{"formula": "SiO2 (amorphous, F coverage 4.1 nm⁻²)", "case": "etch step (*O)2SiF2 + ClF3(g) → (*O)SiF3 + *OClF2 (ClF3 breaking the Si-O back bond; once the site has reacted with 1 HF), Si center, neighbors before reaction F (1.56 Å), F (1.57 Å), O (1.60 Å) and O (1.60 Å), scission of the 1.60 Å bond, 1.45 nm² cell", "xc": "transition-state theory on HSE06-D3(BJ)//r2SCAN+rVV10", "remark": "r2SCAN+rVV10 missed its lab check on barriers; a lower path may exist; one patch of a glass that a learned potential made; one site of one small amorphous model; the surface is metastable, as it has a lower form", "log10 of the rate of crossing the barrier in s⁻¹ (from the gas at 1 Torr, per free site, 25 °C)": -9.3, "log10 of the rate of crossing the barrier in s⁻¹ (from the gas at 1 Torr, per free site, 250 °C)": -5.2, "log10 of the rate of crossing the barrier in s⁻¹ (from the gas at 1 Torr, per free site, 600 °C)": -2.8, "log10 of the rate constant of crossing the barrier in s⁻¹ (from the adsorbed state, 25 °C)": -1.7, "log10 of the rate constant of crossing the barrier in s⁻¹ (from the adsorbed state, 250 °C)": 3.9, "log10 of the rate constant of crossing the barrier in s⁻¹ (from the adsorbed state, 600 °C)": 6.8}